Simulation summary

- hydroxylated wurtzite ZnO(0001), with 5.6 bridging OH per nm², ordered monolayer of the aminosilane C12H29NSi (O-H* + R-SiMe2(NMe2) → O-SiMe2R* + HNMe2, R = octyl): optB88-vdW on rev-vdW-DF2 geometries (remark: this kind of calculation missed its lab check; the polar slab has an unscreened field) packing density with the lower energy per molecule (2.22 vs. 2.77) 2.77 molecules/nm²
- amorphous In-Ga oxide (In:Ga = 1:1), O atom (neighbours In at 2.07 Å (which has 5 O), In at 2.09 Å (6 O), In at 2.09 Å (6 O)), defect-free, quenched sample 8, 1 eV broadening, energy scale calibrated to ZnO's measured peak: r2SCAN with a full core hole (remark: such values missed their lab check; a learned potential made the glass) O K-edge absorption onset at a cross section of 0.25 Mb 531.39 eV, spectral centroid E_c of the oxygen K-edge absorption in the range 528 to 548 eV 538.38 eV, O K-edge XANES peak energy (peak 1 of 3) 533.0 eV, energy of the 2nd of 3 maxima in the oxygen K-edge X-ray absorption spectrum 535.3 eV, position of the 3rd of 3 oxygen K-edge X-ray absorption peaks 538.4 eV
- hafnon (hafnium silicate), Sn incorporated on the Hf sublattice (SnHf), charge -1, spin 1/2, about D2d symmetry, nucleus: Hf with 8 O at 2.08 to 2.32 Å, 3.61 Å from the atom with the most spin, mean of 4 alike: r2SCAN on HSE06 geometries (remark: this charge is never the stable one) spin density integrated over the atom's Voronoi cell 0.003 electrons
- clean Ge(001)-(2×1), reaction In (second layer) + Ge (top layer) → In (top layer) + Ge (second layer) (direct exchange between the top two layers; the two bonded atoms swap places directly, with no adatom or vacancy to help), 2.56 nm² simulation cell: RPBE//r2SCAN+rVV10 (remark: not checked against measurements; the reference surface relaxed to a lower form) E_rxn -0.46 eV, reaction energy for forming the product at the most favorable site found -0.54 eV
- a single Ir adatom on Zn(0001): r2SCAN+rVV10 (remark: the adatom is metastable, as it's lower once it enters or rearranges the surface; the adatom is partly embedded, or the surface buckles under it) shortest distance to an Zn atom at the most stable adsorption site 2.26 angstrom, vertical adatom height in the most favourable adsorption site, referenced to the clean surface's outermost atom 1.26 angstrom, Bader charge at the preferred adsorption site -0.92 e, abs(μ_spin) on the adatom (Hirshfeld, lowest site) 0.00 Bohr magnetons
- vanadium aluminum carbide (V2AlC) (P63/mmc), MAX structure, stretched along [10-10] with every other stress component held at zero: DFT-r2SCAN true tensile stress at 30% strain 31.4 GPa, true tensile stress at 32.5% strain 30.7 GPa
- amorphous GaZnO_x (Ga/Zn = 1/5), Zn atom (neighbours O at 1.92, 1.99 and 2.03 Å; H at 1.71 Å; nearest metal Zn at 2.93 Å; 1.71 Å from the defect) at an O vacancy holding one H (charge 0; as H on metal; the missing O was bonded to 5 Zn; nearest metals Zn at 2.0 Å, Zn at 2.2 Å, Zn at 2.2 Å, Zn at 2.4 Å and Zn at 2.5 Å): HSE06 on r2SCAN geometries (remark: a learned potential made the glass; it may ionize in a larger cell; this form is never the stable one in HSE06) integrated s spin density within the atom's PAW sphere 0.004 electrons, p component of the local spin magnetization in the PAW sphere 0.006 electrons, d-projected spin population within the atomic PAW sphere 0.002 electrons
- gaseous ReO2Br, name: bromodioxorhenium: binary-encounter-Bethe (BEB) theory on G0W0 levels//ωB97X-D3(BJ) (remark: not checked against measurements) total electron impact ionisation cross-section at 70 eV 11.4 Å², total electron impact ionisation cross-section at 100 eV 11.3 Å², total electron impact ionisation cross-section at 200 eV 9.24 Å², total electron impact ionisation cross-section at 500 eV 5.57 Å², total electron impact ionisation cross-section at 1000 eV 3.42 Å²
- amorphous GaZnO_x (Ga/Zn = 5/1), Ga atom (bonded to 5 O; 3.85 Å from the defect) at interstitial H (charge +1; as a hydroxyl; nearest metals Ga at 2.3 Å, Ga at 2.4 Å, Ga at 2.7 Å, Ga at 2.9 Å and Ga at 3.1 Å): DFT-r2SCAN (remark: such values missed their lab check; a learned potential made the glass) gallium-71 quadrupolar coupling C_Q 20.5 MHz, quadrupolar asymmetry parameter η_Q 0.23
- zircon-type ZrSiO4, F–La complex (FO–LaZr), charge -1, spin 1/2, about Cs symmetry, nucleus: O with 1 Si at 1.60 Å and 2 Zr at 2.14 to 2.21 Å, 2.14 Å from the atom with the most spin: DD-PBE0 on HSE06 geometries (remark: this charge is never the stable one) isotropic hyperfine interaction with the oxygen-17 nucleus 6.38 MHz, anisotropic ¹⁷O hyperfine coupling constant b (A∥ = a + 2b) -2.47 MHz, spin density integrated over the atom's Voronoi cell 0.045 electrons
- 4H-SiC (P63mc), Ta on C's site, 4H polytype, quasi-cubic (k) C site, charge +3, Ta relaxed off the site, like an interstitial beside a vacancy, no free-carrier scattering, 1e20 defects/cm³: HSE06 (partly with r2SCAN force constants) + T-matrix and Boltzmann transport (remark: the same calculation in r2SCAN missed its lab check on dopants that give free carriers; the defect's scattering is probably a little low; from a small supercell, whose images affect the defect strongly) mean phonon-defect scattering rate τ⁻¹ at a frequency of 2 THz 5.2 ns⁻¹, mean phonon-defect scattering rate τ⁻¹ at a frequency of 3 THz 120 ns⁻¹, mean phonon-defect scattering rate τ⁻¹ at a frequency of 4 THz 580 ns⁻¹, mean phonon-defect scattering rate τ⁻¹ at a frequency of 6 THz 310 ns⁻¹, mean phonon-defect scattering rate τ⁻¹ at a frequency of 8 THz 230 ns⁻¹, mean phonon-defect scattering rate τ⁻¹ at a frequency of 12 THz 230 ns⁻¹
- the reaction Ni(CH2CHCH2)(Cp)* + H* → Ni(CH2CHCH2)* + CpH* on Al-terminated Ni2Al3(10-11): rev-vdW-DF2 (remark: this method missed its lab check; the path may rise further; only an estimate, as no saddle converged) activation energy relative to the separately adsorbed reactants 0.39 eV